Computed values

[r²SCAN + harmonic transition-state theory] CTi in Fm-3m, diffusion of interstitial iodine, lowest-energy state has I occupying a C site with that C displaced, partial pressures of HI and H2 both 1 bar, assuming dilute solution and no compound (remark: not checked against measurements; the small cell strains the interstitial, raising its energy; the small cell strains the saddle, raising its energy; a lower path may have been missed): base-10 logarithm of the permeability in atoms per meter per second at 100 °C = -193.3, base-10 logarithm of the permeability in atoms per meter per second at 400 °C = -99.2, base-10 logarithm of the permeability in atoms per meter per second at 800 °C = -55.5
[harmonic transition-state theory on optB88-vdW//rev-vdW-DF2] reaction TiCl* → Ti* + Cl* on Al-terminated Al3Ti(110) precovered with 10.7 C per nm², surface cell area 1.4 nm² (remark: the same calculation in rev-vdW-DF2 missed its lab check on clean surfaces' barriers; the surface itself rearranges; an adsorbed state may be short-lived; the layer has a lower arrangement that the search missed; may include a further rebuilding of the surface): log10(k_f/s⁻¹) at 200 °C = 9.7, log10(k_f/s⁻¹) at 300 °C = 10.2, log10(k_f/s⁻¹) at 400 °C = 10.5
[HSE06 ΔSCF on r²SCAN geometries] amorphous 5:1:3 indium-gallium-zinc oxide, metal with a share of the trapped electrons at an O vacancy (charge 0) (remark: not checked against measurements; a learned potential made the glass; some sites may ionize in a larger cell; some sites aren't minima in HSE06): In 3d BE shift vs. the defect-free film's In mean (average of 22 In sites) = -0.31 eV, In 3d binding energy minus its mean value in the defect-free film (minimum over 22 In sites) = -0.84 eV, XPS binding-energy shift of In 3d from the indium average in the defect-free film (highest value among 22 sites where the probed atom is In) = 0.13 eV, site-to-site variation (1σ) in the In 3d core-level shift across the 22 sites where the atom in question is In = 0.27 eV, In 3d ⟨ΔE_b⟩ over the 9 sites with bonds to 4 O (zero at the mean In binding energy of the film without defects) = -0.28 eV
[optB86b-vdW] SnS2-supported ZrSSe layer (S-Zr-Se upward) in AbC CaB registry, stacking notation starts at the bottom, capitals mark anions, common in-plane lattice imposed on the layers (remark: not checked against measurements): ΔV (top vacuum − bottom vacuum) = -134.8 mV
[r²SCAN on HSE06 geometries] wurtzite AlN, beryllium at the aluminum position (Be_{Al}), charge 0, spin 1/2, about C3v symmetry, nucleus: Al with 4 N at 1.88 to 1.91 Å, 3.75 Å from the atom with the most spin, mean of 6 alike: ²⁷Al C_Q = 2.58 MHz, net unpaired spin inside the atomic Voronoi polyhedron = 0.000 electrons
[DD-RSH-CAM] cubic O3SrTi in Pm-3m, arsenic at the oxygen position (As_{O}) (remark: an unsure finite-size correction; this method missed its lab check): (7+/5+) level relative to the valence band maximum = 1.48 eV, (7+/5+) level's depth below the conduction band minimum = 2.79 eV
[ωB97M(2) with measured sublimation enthalpies] reaction Ru(hfac)2(CO)2(g) + 17 H2(g) → Ru(s) + 6 CO(g) + 6 CH4(g) + 12 HF(g), hfac: hexafluoroacetylacetonate (remark: the same calculation in ωB97M-V missed its lab check): change in enthalpy on reaction, ΔH, at 298 K = -8.40 eV
[DFT (r2SCAN)] m-O2Zr, carbon–strontium defect pair (C_{O}–Sr_{Zr}), lowest formation energy configuration for each q (remark: the supercell may bias an open shell's anisotropy; not checked against measurements): lowest diagonal component of the elastic dipole tensor in its principal axes, for charge state -1 and a Fermi level at the valence band edge (positive if it swells the crystal) = 11.6 eV, elastic dipole tensor, middle principal component, q = -1, E_F at VBM, positive if the defect expands the lattice = 22.4 eV, P_1 in the -1 charge state for E_F = E_v (elastic dipole principal values ordered P_1 ≥ P_2 ≥ P_3, positive for dilatation of the crystal) = 30.3 eV